Computed values

1. Mo2NiRh (space group Pmmm): HSE06 (remark: without LO-TO splitting) highest zone-center phonon frequency 254 cm⁻¹
2. Au2BiIn2Sb (space group P-4m2), +3% biaxial strain in the (001) plane, other dimensions held: HSE06 (remark: without LO-TO splitting) highest zone-center phonon frequency 114 cm⁻¹
3. AlLaZn3 (space group I4mm): MACE-MPA-0 (machine-learned potential) (remark: without LO-TO splitting) highest zone-center phonon frequency 263 cm⁻¹
4. InGa3P2As2 (space group P3m1), at 2 GPa: vdW-DF2 (remark: without LO-TO splitting) highest zone-center phonon frequency 336 cm⁻¹
5. As4Os (space group C2221): PBEsol (remark: without LO-TO splitting) highest zone-center phonon frequency 304 cm⁻¹
6. Ag3Te4V (space group P-43m), -1% biaxial strain in the (110) plane: r2SCAN (remark: without LO-TO splitting) highest zone-center phonon frequency 260 cm⁻¹
7. Cd3Zn3S5Se (space group P3m1): PET-OMAD-S (machine-learned potential) (remark: without LO-TO splitting) highest zone-center phonon frequency 334 cm⁻¹
8. BaGeO6Te (space group P-6c2): SevenNet-l3i5 (machine-learned potential) (remark: without LO-TO splitting) highest zone-center phonon frequency 690 cm⁻¹
9. BaPbSe2 (space group P4/mmm): PBEsol (remark: without LO-TO splitting) highest zone-center phonon frequency 155 cm⁻¹
10. F2TeTh (space group Pmmn), -2.4% uniaxial strain along [001]: PET-OMat-S (machine-learned potential) (remark: without LO-TO splitting) highest zone-center phonon frequency 367 cm⁻¹
11. AgPd (space group Pm-3m): PBEsol (remark: without LO-TO splitting) highest zone-center phonon frequency 190 cm⁻¹
12. OTe3Zn4 (space group P-43m): PBEsol (remark: without LO-TO splitting) highest zone-center phonon frequency 339 cm⁻¹
13. AlB4N5 (space group I-4m2), -2% uniaxial strain along [110]: PBEsol (remark: without LO-TO splitting) highest zone-center phonon frequency 1201 cm⁻¹
14. CaCsF6Sc (space group P-6): PBEsol (remark: without LO-TO splitting) highest zone-center phonon frequency 437 cm⁻¹
15. ReS3TaTe (space group P3m1): r2SCAN+D3(BJ) (remark: doubtful; without LO-TO splitting) highest zone-center phonon frequency 388 cm⁻¹
16. CuInMgS4Zn (space group I-4), +6.75% shear strain between [001] and [110]: PBEsol (remark: without LO-TO splitting) highest zone-center phonon frequency 352 cm⁻¹